Computed values

Lu₅Sn₃O [Fmmm, #69], N-for-O substitution, 1/4 substitution by HSE03 -> near-Fermi-level density of states (DOS, window half-width ≈ 0.4 eV) 0.467 states/eV per atom
Si₆C₅Ge [P4̄m2, #115] by r²SCAN (remark: doubtful: the cell's symmetry or starting geometry may have kept it from a lower structure) -> near-Fermi-level density of states (DOS, window half-width ≈ 0.4 eV) 0.111 states/eV per atom
Si4GeSn3 [Cmm2] by rev-vdW-DF2 -> near-Fermi-level density of states (DOS, window half-width ≈ 0.4 eV) 0.064 states/eV per atom
Ge₃Si₅C₆ [Cm, #8], neutral Si vacancy (site 4 of 5), calculated in a cell of 42 atoms by GFN1-xTB (tight binding) -> near-Fermi-level density of states (DOS, window half-width ≈ 0.4 eV) 0.043 states/eV per atom
CaPt4Ag [F-43m] by BEEF-vdW -> near-Fermi-level density of states (DOS, window half-width ≈ 0.4 eV) 0.538 states/eV per atom
D019 Fe₃Sn [P6₃/mmc, #194], Si-for-Sn substitution, dopant: Si, 25% by HSE06 -> near-Fermi-level density of states (DOS, window half-width ≈ 0.4 eV) 0.358 states/eV per atom, spin polarization near the Fermi level -31.51 %, net spin magnetic moment per cell 34.76 μ_B, highest spin magnetic moment among all atomic sites 3.086 μ_B
TiTa₂W₈ [C2/m, #12] by r2SCAN+SOC -> near-Fermi-level density of states (DOS, window half-width ≈ 0.4 eV) 0.527 states/eV per atom
CaCu2Al2 [P4/nmm], neutral N interstitial, 30-atom cell by r2SCAN-L -> near-Fermi-level density of states (DOS, window half-width ≈ 0.4 eV) 0.429 states/eV per atom
Fe3Co2Pt3Ni4 [Pm] by LDA -> near-Fermi-level density of states (DOS, window half-width ≈ 0.4 eV) 0.932 states/eV per atom, spin polarization near the Fermi level -42.44 %, highest spin magnetic moment among all atomic sites 2.880 μ_B
RhPt₃Al₄ [R3, #146], neutral Al vacancy (next to 6 Al, 6 Pt and 1 Rh), calculated in a cell of 32 atoms by MS-B86bl -> near-Fermi-level density of states (DOS, window half-width ≈ 0.4 eV) 0.427 states/eV per atom
Ti₃Ni₂AgAl₁₅ [Cm, #8] by LDA -> near-Fermi-level density of states (DOS, window half-width ≈ 0.4 eV) 0.519 states/eV per atom
TaMnB₄ [P6/mmm, #191], neutral B vacancy, calculated in a cell of 48 atoms by TM -> near-Fermi-level density of states (DOS, window half-width ≈ 0.4 eV) 0.281 states/eV per atom, spin polarization near the Fermi level -1.99 %, highest spin magnetic moment among all atomic sites 2.553 μ_B